## HfO2 (Pca21), Si on Hf's site next to Si on Hf's site, in its lowest form at each charge
DFT-HSE06 results
remark: not checked against measurements
lowest eigenvalue of the elastic dipole tensor in charge state 0 (positive for lattice expansion): -29.0 eV
median of the three elastic dipole tensor eigenvalues for the defect with charge 0 (positive when the crystal tends to expand): -16.7 eV
largest principal value of the elastic dipole tensor in charge state 0 (positive for lattice expansion): 9.2 eV

## gas-phase reaction TaF4Cl → TaF4 + Cl
ωB97M-V//PBE0-D3(BJ) results
bond dissociation enthalpy at 298 K: 410.3 kJ/mol
reaction free energy at 298 K and 1 bar: 370 kJ/mol
reaction free energy at 500 K and 1 bar: 341 kJ/mol
reaction free energy at 700 K and 1 bar: 313 kJ/mol

## Cl on Se's site in free-standing monolayer WSe2 (2H) under 4% biaxial tension
DFT-HSE06 results
remark: depends on the cell's size; a lower bound, as the guest's own compounds aren't counted; not checked against measurements
formation energy in charge state 0, W-rich conditions, with Cl in equilibrium with Cl2 gas: 0.42 eV
formation energy in charge state 0, Se-rich conditions, with Cl in equilibrium with Cl2 gas: 1.32 eV

## a-InGaZnO (In:Ga:Zn = 1:3:6), H atom (neighbours Ga at 1.73 Å (which has 3 O), Zn at 1.73 Å (4 O); nearest O at 2.61 and 2.62 Å) at an O vacancy holding one H (charge 0; as H on metal; the missing O was bonded to 2 Ga and 1 Zn; nearest metals Ga at 1.8 Å, Zn at 2.0 Å, Ga at 2.4 Å, Zn at 2.5 Å and Zn at 3.1 Å)
DFT-r2SCAN results
remark: not checked against measurements; a learned potential made the glass; it may ionize in a larger cell; this form is never the stable one in HSE06
¹H a_iso: 164 MHz
¹H hyperfine coupling tensor principal component (smallest in magnitude): 159 MHz
principal value of A(¹H) with the second-largest magnitude: 160 MHz
A_max(¹H) (hyperfine principal value of largest magnitude): 173 MHz

## a 2-atom Rh cluster on Al(111), lowest form found, including any reaction with the surface
DFT-PBEsol results
remark: the same calculation in r2SCAN+rVV10 missed its lab check; it reacts with the surface, and a lower structure may well be missing
average adatom–adatom binding energy per atom of the cluster, isolated-adatom reference (positive = attractive): 0.10 eV
energy per atom relative to the bulk metal: 0.14 eV
mean adsorption energy per atom relative to free atoms (positive = exothermic): 6.53 eV

## TiN(111), with a full layer of O in the places of the next N, 0.93 nm² cell
rev-vdW-DF2//r2SCAN+rVV10 results
surface work function: 5.81 eV

## chlorine at the coincidence interface joining Rh(111) to bcc Ta(110), areal solute density 1/0.75 nm⁻², commensurate 6:5 surface cells, θ = 19.5°, ε(Ta) = -0.4%, -2.4%
RPBE results
remark: not checked against measurements; an idealized interface, with no sites tried inside the Ta
impurity segregation energy from substitutional solution in bulk rhodium, energetically most favourable site (negative if bound): -0.73 eV

## methylated amorphous SiO2 (a model of SiOCH), with 2.8 Si-CH3 and 1.4 OH per nm², reaction O-H* + AlHMe2 → O-AlMe2* + H2 (AlHMe2 = hydridodimethylaluminium), 1.45 nm² cell, gas at 10 Pa
transition-state theory on HSE06-D3(BJ)//r2SCAN+rVV10 results
remark: r2SCAN+rVV10 missed its lab check on sticking probabilities; one patch of a glass that a learned potential made; the slab may have a lower form
log₁₀ of the net reaction rate per surface site (s⁻¹) at 150 °C, side reactions ignored: 4.5
log₁₀ of the net reaction rate per surface site (s⁻¹) at 250 °C, side reactions ignored: 4.5
log₁₀ of the net reaction rate per surface site (s⁻¹) at 350 °C, side reactions ignored: 4.4
log₁₀ of the net reaction rate per surface site (s⁻¹) at 450 °C, side reactions ignored: 4.2

## lithium–indium neutral-atom pair in isolation, lowest-energy electronic solution found, head-on encounter, energy as E_CM
scalar-relativistic CCSD(T) results
remark: not checked against measurements
minimum interatomic separation R_min in a collision at 1 eV: 1.920 Å
minimum interatomic separation R_min in a collision at 3 eV: 1.655 Å
minimum interatomic separation R_min in a collision at 10 eV: 1.314 Å
minimum interatomic separation R_min in a collision at 30 eV: 1.023 Å
minimum interatomic separation R_min in a collision at 100 eV: 0.750 Å
minimum interatomic separation R_min in a collision at 300 eV: 0.519 Å

## amorphous In-Ga-Zn oxide (In:Ga:Zn = 3:1:2), O atom (bonded to 3 In and 1 Zn; to 2 In and 1 Zn without the defect; 3.31 Å from the defect) at interstitial H (charge +1; as a hydroxyl; nearest metals Zn at 2.2 Å, Ga at 2.5 Å, In at 2.6 Å, In at 2.9 Å and In at 2.9 Å)
HSE06 on r2SCAN geometries results
remark: such values missed their lab check; a learned potential made the glass
¹⁷O quadrupole coupling C_Q (eQV_zz/h): 1.46 MHz

## the gas-phase reaction InMe2(iBu) → InHMe2 + Me2C=CH2
ωB97M(2)//PBE0-D3(BJ) results
remark: not checked against measurements
Δ‡H at 298 K (one step): 132.6 kJ/mol

## In-Ga-O in the amorphous phase (In:Ga at. ratio 3:1), O atom (bonded to 4 In; to 3 In without the defect; 2.98 Å from the defect) at interstitial H (charge -1; as H on metal; nearest metals In at 1.8 Å, In at 1.9 Å, Ga at 3.1 Å, In at 3.2 Å and In at 3.4 Å)
DFT-r2SCAN results
remark: such values missed their lab check; a learned potential made the glass; usually not the lowest form at this charge; includes a lasting rearrangement of the glass
¹⁷O quadrupole coupling C_Q (eQV_zz/h): 4.04 MHz
η (EFG): 0.58